Computed values

According to r²SCAN+rVV10, La6Ir3Te in P21/m, No. 11 has a net magnetic moment of 0.0 μB per atom.

According to r2SCAN, a (110)-oriented surface of SrAu2Se2 in I41/amd, No. 141 (remark: may be polar) has a surface energy of 0.8 J/m².

According to r2SCAN, La4Ir in Pbcm, No. 57 (non-spin-polarized) has a volume of 33 Å³ per atom.

According to r2SCAN, LaMgAg in P-62m, No. 189 has a density of 5.70 g/cm³, an energy above competing phases of -16 meV/atom, a cohesive energy of 3.11 eV/atom and a states at Fermi level of 1.04 per eV per atom.

At the r2SCAN level, Se at infinite dilution in rock salt MnN shows a heat of solution of Se on N's site of 2.56 eV, a heat of solution of Se on N's site at saturation of 3.87 eV and a change of volume by one atom of Se on N's site of 17.5 Å³.

According to r2SCAN, MgInGaTe4 in I-4, No. 82 has a bulk modulus of 27 GPa.

At the r2SCAN level, MgZn2Se3 in Cc (remark: no self-trapped carrier was found) shows a hole self-trapping energy of 0.00 eV.

At the r2SCAN level, the (110) surface of Mg4TiN4 in Cmcm shows a semilocal ionisation energy of 3.75 eV and a semilocal electron affinity of 1.21 eV.

At the r²SCAN+rVV10 level, BaYCuTe3 in Cmcm, No. 63 shows a formation energy of -1.5 eV per atom.

At the r²SCAN+rVV10 level, Na5PS4F2 in Amm2, No. 38 shows a shear modulus of 15 GPa and a Young's modulus of 39 GPa.

According to r²SCAN+rVV10, a (0001)-oriented surface of Sn2As2Te5 in P-3m1, No. 164 has a surface energy of 0.2 J/m².

According to r2SCAN, Lu7Bi8AlO32 in C2 has a net magnetic moment of 0.0 μB per atom.